Simulation summary

| formula | space group | system | functional | remark | result |
|---|---|---|---|---|---|
| (100) ZrNi2Si2 surface | I4/mmm, #139 | 7.5 Å slab | hybrid DFT (HSE06) | - | work function Φ 4.55 eV |
| (101) α-copper(I) tetrabromoaluminate surface | - | 15.0 Å slab | HSE12 | - | electron affinity 2.69 eV |
| Mg2YBiO6 | R3, #146 | Bi-site Sn, sublattice concentration 1/4 | DFT (PBEsol) | doubtful | calculated maximum gap around the Fermi energy 1.988 eV |
| Ti5Ge3 | P6_3/mcm, #193 | - | TPSS | - | N(E) within ~0.4 eV of EF 0.740 states/eV per atom |
| BaTeO4 (barium tellurate) | P2_1/c, #14 | - | hybrid DFT (HSE06) | - | calculated band gap 4.33 eV |
| RuRh5Al6 | Immm, #71 | Al-site Sn (next to 6 Rh and 2 Ru), sublattice concentration 1/12 | DFT (r2SCAN) | doubtful | N(E) within ~0.4 eV of EF 0.258 states/eV per atom |
| BaMgGa3 | - | thin (100)-oriented layer, thickness ≈ 14 Å | hybrid DFT (HSE06) | - | calculated band gap 0.00 eV |
| BiSb3Te6 | Pm, #6 | two-dimensional crystal, 1-layer slab | r2SCAN+D3(BJ) | - | mean nearest-neighbor separation 3.015 Å; vertical height h between the lowest and highest atoms 7.449 Å; a 4.285 Å; unit cell dimension b 7.440 Å |
| Ti3TaIn2 | P4/mmm, #123 | - | DFT (r2SCAN) | - | cell volume per atom 18.5 Å³ per atom |
| MgSc2Pt2 | P4/mbm | (100) surface, 11.2 Å film | DFT (r2SCAN) | doubtful | N(E) within ~0.2 eV of EF 0.756 states/eV per atom |
| In4Ga4PSb7 | Pm | Ge substituting for Ga (site 1 of 4), 1 in 8 | DFT (r2SCAN) | - | calculated HOMO-LUMO gap 0.000 eV |
| SrRh2Bi2 | P2_1/m, #11 | - | hybrid DFT (HSE06) | - | N(E) within ~0.2 eV of EF 0.401 states/eV per atom |
| Hf2Pt2GaBi | - | thin (110)-oriented layer, thickness ≈ 9 Å, P substituted for the outermost Bi | DFT (PBEsol) | - | mean nearest-neighbor separation 2.588 Å; vertical height h between the lowest and highest atoms 6.590 Å; shortest interatomic distance between a substituted site and the remainder of the film 2.597 Å |
| AgS2TaO7 | Cmcm | - | HSE06+D3 | - | volumetric mass density 4.932 g/cm³; mean nearest-neighbor separation 1.678 Å; a 11.06 Å; unit cell dimension b 7.929 Å; c lattice constant 7.140 Å; average distance between S and its 3 nearest neighbours 1.533 Å |
| Ca3Pt4Si2 | C2/m, #12 | Si-site As, sublattice concentration 1/6 | HSE12s | - | N(E) within ~0.4 eV of EF 0.373 states/eV per atom |
| TiAlCu6 | Pmm2, #25 | - | EAM (force field) | doubtful: it relaxed to a cell whose proportions differ from the given one's by over 8% | cell volume per atom 13.4 Å³ per atom |
| Rb2K4SbBi | P-6m2, #187 | Rb-site Sr (next to 3 Bi and 6 K), 12.5% Sr doping | DFT (r2SCAN) | - | a 6.272 Å; c lattice constant 10.92 Å; average distance from the impurity site to the 9 nearest atoms 3.873 Å; volume change per atom -0.600 % |
| AgCuSb | I4/mmm | (100) surface, 4.2 Å film | DFT (r2SCAN) | - | work function Φ 4.15 eV |
| LaSc2Al3 | - | thin (110)-oriented layer, about 12 Å thick, orientation given in the ordered crystal's axes, with gallium in place of the outermost aluminum | DFT (PBEsol) | - | work function Φ 3.41 eV |
| L12 TiIr3 | Pm-3m | As substituting for Ir, 1 in 24 | r2SCAN+SOC | - | N(E) within ~0.4 eV of EF 0.574 states/eV per atom |
| Sr2ScIr4Ge3 | P-4m2, #115 | neutral Sc antisite on the Ir site (site 1 of 3), simulation box of 30 atoms | hybrid DFT (HSE06) | - | N(E) within ~0.4 eV of EF 0.373 states/eV per atom |
| AgAu3Hg4Se3S | P1, #1 | - | DFT (PBEsol) | - | me* 0.23 m0 |
| YGe | I41/amd | (001) surface, 21.3 Å film | r2SCAN+rVV10 | - | N(E) within ~0.2 eV of EF 0.648 states/eV per atom |
| Rb4TeSSe4 | Cm | - | PBEsol+D3(BJ) | doubtful: it includes the strain energy of another functional's geometry | energy of mixing ΔE_mix (reference states: Rb2TeSe2 and Rb2SSe2, both in space group Cmc21) 5.619 meV atom⁻¹ |
| (100) Mg2Rh2Al surface | P4/mbm, #127 | 12.6 Å slab | hybrid DFT (HSE06) | doubtful: it includes the strain energy of another functional's geometry | surface energy per unit area 1.90 J m-2 |
| Mg5TiIr6 | - | thin (001)-oriented layer, thickness ≈ 13 Å, indexed as {110} in the underlying cubic cell | HSE12s | - | work function Φ 4.00 eV |
| Mg2Cd2S3Te | P3m1, #156 | Te-site P, sublattice concentration 1/4 | DFT (r2SCAN) | doubtful: the moment doesn't fit the electron count, so bands are partly filled on this k-mesh | net magnetic moment of the simulation cell (spin only) 0.556 Bohr magnetons; largest atomic spin magnetic moment 0.153 Bohr magnetons |
| (100) Cu3In surface | I4/mmm, #139 | 5.7 Å slab | BEEF-vdW | doubtful | N(E) within ~0.2 eV of EF 0.333 states/eV per atom |
| 4H-germanium | - | substitutional Cd (site 2 of 2), sublattice concentration 1/72 | GFN1-xTB (tight binding) | - | calculated HOMO-LUMO gap 0.000 eV |
| Rb2Te5 | C2/m, #12 | - | hybrid DFT (HSE06) | - | shortest interatomic distance 2.767 Å |
| (311) Mn3Ge surface | Pm-3m, #221 | 5.4 Å slab | hybrid DFT (HSE06) | - | magnetic moment per atom 2.73 μ_B/atom |
| α-As2Te3 | C2/m | Re substituting for Te (site 1 of 3), 1 in 18 | rVV10 | doubtful | substitution energy E_sub 2.57 eV |